DFT results

Ga3TeSe2 [Cm], -1% biaxial strain in the (001) plane
functional: PET-OMAD-S+D3(BJ) (machine-learned potential)
average volume per atom: 24 Å3/atom

Ba2Zn2GeSn [P-6m2]
functional: MACE-MPA-0 (machine-learned potential)
average volume per atom: 30 Å3/atom

MoNi [P4/mmm], on the lattice of MoIr
functional: r2SCAN
remark: doubtful: the cells may be in different spin or electronic states, so their differences needn't come from the stated change
frequency of the lowest Γ-point optical mode (negative values denote imaginary frequencies): 133.9 cm⁻¹

In3GaAlAs5 [Imm2]
functional: r2SCAN
remark: without LO-TO splitting
top zone-centre optical mode: 357 cm⁻¹

In3PSb2 [P3m1]
functional: HSE06
near-Fermi-level density of states (DOS, window half-width ≈ 0.2 eV): 0.022 states/eV per atom
arithmetic mean of the Voigt and Reuss shear moduli: 25.84 GPa
Young's modulus (Voigt–Reuss–Hill average): 66.08 GPa
C11: 87.60 GPa
C12: 31.62 GPa
C13: 27.98 GPa

Ta2O5 [Cmmm], +1.6% biaxial strain in the (010) plane
functional: SevenNet-l3i5 (machine-learned potential)
elastic strain energy: 10.52 meV/atom
⟨σ∥⟩ (tension positive): 7.270 GPa

HgMg3Se3Te [P3m1], -1.2% biaxial strain in the (11-20) plane
functional: PET-OMat-S+D3(BJ) (machine-learned potential)
elastic strain energy: 1.122 meV/atom
⟨σ∥⟩ (tension positive): -0.553 GPa

CaYCd2 [Fm-3m]
functional: PBEsol
resistivity ρ at 300 K: 21 micro-ohm cm